Computed values

1. Ca3HfTi2Ir3Ga3 (Imm2): vdW-DF (remark: doubtful: it includes the strain energy of another functional's geometry) mixing enthalpy with respect to F-43m CaTiIrGa and F-43m CaHfIrGa -1.266 meV atom⁻¹